First-principles data

ZrPdZnAl intermetallic (F-43m); DFT-r2SCAN; unscreened plasma energy of free electrons 5.12 eV; lowest plasmon 14.89 eV; interband onset 0.60 eV; plasmonic quality −ε1/ε2 at 633 nm 0.07; sunlight absorbed by an opaque piece 48 %; daylight through a 10 nm film 33 %
BaZnF4 (barium zinc fluoride) (Pnma); r2SCAN with spin–orbit coupling; valence spin splitting 0.00 meV; valence spin splitting coefficient α 0.00 eV Å; conduction spin splitting 0.00 meV; conduction spin splitting coefficient α 0.00 eV Å
Ge3 La5 S1 (P63/mcm); DFT-r2SCAN; nearest neighbours (La–S) 2.91 Å; nearest neighbours (La–Ge) 3.17 Å
strontium holmium indium chloride (SrHoInCl6) (P-31c); r2SCAN+rVV10 (remark: 4f levels left out); energy above hull 59 meV/atom; density 3.35 g/cm³